Computed values

Formula & Space group & Method & Result \\
\hline
intermetallic La$_{6}$AuGa & I4/mmm & r2SCAN meta-GGA & Im ε$_{inter}$ at ħω = 3 eV 8.5; Im ε$_{inter}$ at ħω = 5 eV 5.0 \\
thallium lanthanum plutonium sulfide (Tl$_{2}$LaPuS$_{4}$) & P2/m & r2SCAN+rVV10 & hole effective mass at 12° from the a axis 12 m_0; effective hole mass parallel to b 19 m_0; hole effective mass at 12° from the normal to the ab plane 38 m_0 \\